- MoCrB$_2$ in I4$_1$md, no. 109: r2SCAN average volume per atom 9.4 A^3/atom
- dysprosium diselenide (DySe$_2$) in P4/nmm, no. 129, (111) facet: r2SCAN+rVV10 work function 4.72 eV
- defect chalcopyrite zinc indium telluride: an optimally tuned hybrid (PBE-based) tuned fraction of short-range exact exchange 30.0 %, second central moment of the Wannier function used in the tuning procedure 3.37 Å²
- Fe$_2$Rh$_2$Ga in R$\bar{3}$m, no. 166: r2SCAN bulk modulus K 192 GPa
- TlIn5Se7 in P21/m, temperature: 300, doping: 20: r2SCAN with spin-orbit coupling electron conductivity effective mass m*$_c$ (n = 10²⁰ cm⁻³, T = 300 K) 0.43 m_e, (S²σ)_max for electron doping (CRTA, τ = 10 fs, T = 300 K) 3.1 μW/(cm K²), best-axis power factor S²σ at optimal electron doping at 300 K for a relaxation time of 10 fs 5.3 μW/(cm K²), inertial (conductivity) effective mass at 300 K with 10²⁰ holes/cm³ 0.66 m_e, power factor S²σ at optimal hole doping at 300 K for a relaxation time of 10 fs 2.9 μW/(cm K²), maximum p-type power factor along the best axis at 300 K (τ = 10 fs) 4.4 μW/(cm K²)
- Sc$_4$HfN$_4$(10$\bar{1}$4) slab in R$\bar{3}$m, no. 166: LDA work function 2.82 eV
- CaMg$_{31}$Ge$_{16}$ in I$\bar{4}$3m, no. 217: B3LYP mass per unit volume 3.04 g/cm^3, ΔE vs. competing phases 9 meV per atom
- BaZn$_2$O$_3$ in Cmc2$_1$, no. 36: r2SCAN theoretical E$_g$ (direct) 2.32 eV
- NdGaTe2 in P21/m, (100) surface: r2SCAN+rVV10 surface energy σ 0.65 J/m^2
- CuRh2Se4 in Fd-3m: r2SCAN shear modulus 25 GPa, E-modulus 70 GPa
- Ca$_{24}$RhRu$_5$O$_{36}$ in P$\bar{3}$, no. 147: r2SCAN bulk modulus K 120 GPa
- GdSbBr$_6$(101) slab in C2, no. 5: r2SCAN+rVV10 surface energy σ 0.21 J/m^2